Simulation summary

α-cristobalite SiO2; r²SCAN; largest shear thickness coupling k2 0.0 %; largest clamped film e31f 0.01 C/m²; largest harvesting figure 0 GPa
ordered Mg0.5Cd0.5Te [Pmn21, no. 31]; r2SCAN+rVV10 and r2SCAN; largest shear thickness coupling k2 1.4 %; largest clamped film e31f 0.19 C/m²; largest harvesting figure 0.5 GPa